When orthorhombic FeAsP (Pmn21) is calculated with r²SCAN, the calculated band gap is 0.41 eV.
We ran HSE on rhombohedral CsHg2I5 (R32) and found that its calculated band gap is 2.05 eV.